DFT results

DFT-HSE06 predicts that Cu on Zn's site next to interstitial H in wurtzite ZnO (P63mc) (charge +1, spin 1/2, about Cs symmetry, nucleus: Cu with 3 O at 1.84 to 1.90 Å and 1 H at 1.99 Å, part of the defect and with the most spin) (remark: transition-metal guests' couplings missed their lab check; much of the isotropic part may be the PAW potential's error; the orbital term is left out, and may be large) has a ⁶³Cu principal hyperfine coupling constant (smallest in magnitude) of 14.1 MHz, a ⁶³Cu principal hyperfine coupling constant (intermediate in magnitude) of 86.1 MHz, a principal copper-63 hyperfine component of greatest magnitude of -744 MHz and an A_iso^core(⁶³Cu) of -213 MHz.